First-principles data

HSE06 hybrid DFT gives Pt in an interstitial position (Ptᵢ) in zinc-blende InP (space group F4̄3m, No. 216) (remark: a lower state may be missing; this method missed its lab check on levels) a zero-phonon energy for electron capture at a centre of charge +1 of 1.03 eV, a Franck–Condon relaxation energy on electron trapping by the +1 charge state of 0.19 eV, a mean phonon energy ħω for electron capture at q = +1 of 26 meV, a lower-bound estimate of the Huang–Rhys parameter S for electron trapping in charge state +1 of 7.2, a classical NMP barrier (e⁻ capture, initial charge state +1) of 0.93 eV and a vertical emission energy for radiative electron capture by the +1 state of 0.84 eV.
rev-vdW-DF2//r2SCAN+rVV10 predicts that the reaction O-[C3H9Si]* + HfCpCl3 → O-Hf(C5H5)Cl2* + [C3H9Si]Cl (HfCpCl3 = trichloro(cyclopentadienyl)hafnium) at a full inhibitor layer of (dimethylamino)trimethylsilane (bound by SiMe3(NMe2) + H* → SiC3H9* + C2H7N; 2.8 per nm²), less one molecule per cell, on amorphous SiO₂ surface with an OH density of 4.1 nm⁻² (1.45 nm² cell) (remark: not checked against measurements; one patch of a glass that a learned potential made; the slab has a lower form) has an E_TS relative to the separated reactants of 1.37 eV, a reaction barrier from the adsorbed state of 2.05 eV, a reaction energy from the separated reactants to the adsorbed products of 0.31 eV and an overall reaction energy, separated reactants to separated products of -0.04 eV.
PBE0-D3(BJ) predicts that gaseous InH2(NiPr2) has a dipole moment of the molecule, μ of 0.56 D, an orbital energy of the HOMO of -5.90 eV, a calculated ΔE_HOMO-LUMO of 4.72 eV, an E_ZPE of 541.6 kJ mol⁻¹, a molar entropy under standard conditions of pressure, 298 K of 446 J/(mol K) and a strongest infrared absorption peak, harmonic wavenumber of 1839 cm⁻¹.
r2SCAN meta-GGA gives Pt at a substitutional site (Pt_Ti) in hexagonal close-packed Ti (remark: the same calculation in PBEsol missed its lab check) a trace of the relaxation volume tensor of -4.9 Å^3, a rate of change of formation energy with (001) in-plane biaxial tensile strain of 48 meV/% and a ∂E_form/∂ε for [100] uniaxial loading with free lateral relaxation, tensile strain positive of 15 meV/%.
DFT (PBEsol) gives vanadium-doped tetragonal HfO₂ (P42/nmc), 12.5% of cation sites occupied by V, with compensating vacancies on 3.12% of cation sites (stress-free, one quasi-random Hf27V4O64 cell) (remark: not checked against measurements; the tetragonal cell is distorted, and is tetragonal only on average) a shortest cell edge in the pseudocubic setting of 5.028 angstrom, an intermediate pseudocubic lattice parameter of 5.036 angstrom and a max(a_pc, b_pc, c_pc) of 5.225 angstrom.
HSE06 hybrid DFT gives a substitutional Rh impurity at the Zr site (Rh_Zr) in monoclinic ZrO₂ (space group P2₁/c, No. 14) (net spin 1 μB at charge -4 and 0 μB at charge -5, in a metastable form at charge -4) (remark: one charge is never the lowest (negative U); it has rearranged away from the named sites) a charge-state transition level (4−/5−) referenced to the VBM of 4.45 eV and a charge-state transition level (4−/5−) under the CBM of 0.84 eV.
RPBE//rev-vdW-DF2 gives the reaction CH3I* → CH3* + I* on Cu(111) (remark: the reactant is unbound in this method, so this means little) a reaction barrier measured from the adsorbed reactant of 0.76 eV.
r2SCAN meta-GGA gives an O atom (bonded to 1 In and 2 Ga; 3.44 Å from the defect) at interstitial H (charge -1; as a hydroxyl; nearest metals Ga at 2.5 Å, Ga at 2.6 Å, Zn at 2.6 Å, In at 2.7 Å and Ga at 2.8 Å) in amorphous InGaZnO4 (cooled at 270 K/ps) (remark: not checked against measurements; a learned potential made the glass; it may ionize in a larger cell; metals trap two of the electrons, and in HSE06 such forms are almost never as stable as charge +1; includes a lasting rearrangement of the glass; without the cell's charged background, about 0.2 eV higher per unit of positive charge; with the core hole its sign may differ) an initial-state O 1s core-level shift (CLS) from the mean O binding energy in the defect-free film of 0.07 eV and a change in the atom's initial-state O 1s binding energy on introducing the defect of 0.04 eV.
rev-vdW-DF2//r2SCAN+rVV10 gives the reaction CuBr* + Cl* + HBr(g) → CuBr2* + HCl(g) at a top Cu atom (originally bonded to 4 Cl) on CuCl₂(001) (1.67 nm² cell) (remark: not checked against measurements; a lower magnetic state may exist; its electronic state is in doubt) a reaction energy for uptake of the ligand of -0.15 eV.
CCSD(T)//ωB97X-D3(BJ) gives the vapor-phase conversion of Pt(CH₃)₂(CO) into Pt(SiH₃)₂(CH₃)₂(CO) via Si₂H₆ oxidative addition (remark: the same calculation in ωB97M-V missed its lab check on transition metals' reaction enthalpies; a species has a lower, rearranged form; the bond is only partly broken in the product) a molar reaction enthalpy Δ_rH at T = 298 K of -112.3 kJ mol⁻¹.
harmonic transition-state theory on rev-vdW-DF2 gives dissociation of adsorbed cyclo[CH(CH₃)CH₂CH₂CH₂CH₂] into cyclo[C(CH₃)CH₂CH₂CH₂CH₂]* and H* on Ir(111) (remark: this method missed its lab check on barriers) a decadic logarithm of the forward rate coefficient in s⁻¹ at 200 °C of 4.8, a decadic logarithm of the forward rate coefficient in s⁻¹ at 300 °C of 6.2, a decadic logarithm of the forward rate coefficient in s⁻¹ at 400 °C of 7.1, a log10 of the reverse rate constant in s⁻¹ at 300 °C, per site at unit coverages of 6.4 and a log10 of the reaction probability per incident gas molecule at 300 °C of -3.6.
r2SCAN-D4//ωB97X-D3(BJ) gives the gas-phase dissociative electron attachment e⁻ + MoPhF5 → MoPhF4⁻ + F (remark: not checked against measurements) a thermochemical threshold at 0 K of 0.85 eV.
RPBE gives Mo on Al's site in theta-CuAl2 (space group I4/mcm) (remark: not checked against measurements) a trace of the relaxation volume tensor of -3.6 Å^3, a rate of change of formation energy with (001) in-plane biaxial tensile strain of -2 meV/% and a ∂E_form/∂ε for [100] uniaxial loading with free lateral relaxation, tensile strain positive of -1 meV/%.
DD-RSH-CAM + a hydrogenic model with r2SCAN's band mass gives a substitutional Br impurity at the O site (Br_O) in β-Ga₂O₃ (on the 4i site with 3 Ga neighbours at a mean 1.91 Å) (remark: the host's gap may be too wide; this method missed its lab check) a charge-state transition level (+/0) referenced to the VBM of 5.71 eV and a charge-state transition level (+/0) under the CBM of 0.03 eV.
RPBE on rescaled r2SCAN geometries predicts that a free-standing 0.44 nm diameter [2-1-10] nanowire of Os (space group P63/mmc) (3 atoms per repeat, 300 K, current along the wire) (remark: not checked against measurements) has a ballistic conductance at -0.2 eV relative to the Fermi level of 2.42 G₀, a ballistic conductance at -0.1 eV relative to the Fermi level of 2.67 G₀, a ballistic conductance at +0.1 eV relative to the Fermi level of 2.37 G₀ and a ballistic conductance at +0.2 eV relative to the Fermi level of 3.20 G₀.
r2SCAN-D4//PBE0-D3(BJ) predicts that the gas-phase reaction Ga(dmamp)3 → Ga(dmamp)2 + dmamp (dmamp: 1-dimethylamino-2-methyl-2-propoxo) (remark: not checked against measurements) has a bond-breaking enthalpy at 298 K of 344.5 kJ mol⁻¹.
LAK + defect scattering theory predicts that off-center C on Al's site in RuAl (space group Pm-3m) (remark: not checked against measurements) has a specific residual resistivity (dilute limit) of 6.12 μΩ cm per at.%.
ωB97M-V//r2SCAN+rVV10 predicts that the reaction ZrCl3* + F* + HCl(g) → ZrCl4* + HF(g) at the added Zr atom (originally bonded to 6 F) on β-ZrF4(100) with one added ZrF4 unit (1.54 nm² cell) (remark: not checked against measurements; a state may be metastable) has a reaction energy for uptake of the ligand of 0.57 eV.
r2SCAN on HSE06 geometries gives a substitutional Au impurity at the Zn site (Au_Zn) in wurtzite ZnO (charge +2, spin 1/2, about Cs symmetry, nucleus: O with 1 Au at 2.02 Å and 3 Zn at 2.02 to 2.05 Å, 2.79 Å from the atom with the most spin) a C_Q(¹⁷O) of -6.19 MHz and a net spin within the atom's Voronoi cell of 0.014 electrons.
HSE06 on r2SCAN geometries predicts that a Ga atom (bonded to 4 O; 3.35 Å from the defect) at an O vacancy (charge +2; the missing O was bonded to 2 In and 1 Ga; nearest metals In at 2.0 Å, In at 2.4 Å, Ga at 2.6 Å, Ga at 3.0 Å and Ga at 3.4 Å) in amorphous InGaZnO_x (In/Ga/Zn molar ratio 3/2/1) (remark: such values missed their lab check; a learned potential made the glass) has a ⁷¹Ga C_Q of -11.7 MHz.
PBEsol on r2SCAN geometries predicts that interstitial Zn in TaC (space group Fm-3m) (remark: not checked against measurements) has a Zn defect formation energy (reference: elemental bulk Zn) of 8.14 eV.
optB88-vdW//rev-vdW-DF2 predicts that the reaction Al(CH3CH(CH3)O)(N(CH3)2)* → Al(N(CH3)2)* + CH3CH(CH3)O* on Al-terminated γ-TiAl(110) (remark: the same calculation in rev-vdW-DF2 missed its lab check) has a reaction barrier measured from the adsorbed reactant of 0.84 eV.
transition-state theory with Eckart tunneling on ωB97M-V//ωB97X-D3(BJ) gives the gas-phase conversion of MoOCl₄ to MoO(SiCl₃)Cl₃ via silylation by Si₂Cl₆ with release of SiCl₄ (remark: not checked against measurements) a log10 P_rxn (per collision, T = 100 °C, high-pressure limit) of -32.8, a log10 P_rxn (per collision, T = 200 °C, high-pressure limit) of -27.2, a log10 P_rxn (per collision, T = 300 °C, high-pressure limit) of -23.5 and a log10 P_rxn (per collision, T = 400 °C, high-pressure limit) of -20.9.
scalar-relativistic CCSD(T) gives an isolated pair of neutral Ca and Br atoms (lowest electronic state found, relative to the separate atoms) (remark: not checked against measurements) an interaction energy at a separation of 1.6 Å of 12.76 eV, an interaction energy at a separation of 1.8 Å of 4.166 eV, an interaction energy at a separation of 2 Å of -0.291 eV and an interaction energy at a separation of 2.2 Å of -2.433 eV.